With GGA-PBE, we obtain for SrCo₉Sn₂ [No. 127] a formation energy from the elements of 0.05 eV atom⁻¹.